IrKS₂ (P3̄m1) / WC / directionally averaged hole effective mass (harmonic mean) 0.928 mₑ
Ca₄Mg₂As₂BiSb (Cm) / DFT-PBEsol / directionally averaged hole effective mass (harmonic mean) 0.429 mₑ
C₂₂H₂₅Br₂NO₂S₂Pb (P1̄) / mTASK (remark: doubtful) / directionally averaged hole effective mass (harmonic mean) 4.498 mₑ
2H-BaNiO3 (P63/mmc) / WC (remark: doubtful) / directionally averaged hole effective mass (harmonic mean) 2.115 mₑ